Formula & Space group & Case & Theory & Remark & Result \\
\hline
MgCu2Te2 & R-3m, rhombohedral & - & HSE06+D3 & - & volume 20.8 Å³/atom \\
Zn4Si8O23B2 & P1, triclinic & - & r²SCAN & - & static dielectric constant 4.5 \\
BaSn7S8 & R3 & (02-21) surface & r2SCAN+rVV10 & perhaps lowered by a distortion & surface energy 0.43 J/m2 \\
Be15Pd2Li & R-3m, rhombohedral & - & r²SCAN & - & density 3.60 g/cm³; energy above competing phases 31 meV/atom; cohesive energy 3.89 eV/atom; states at Fermi level 0.14 per eV per atom \\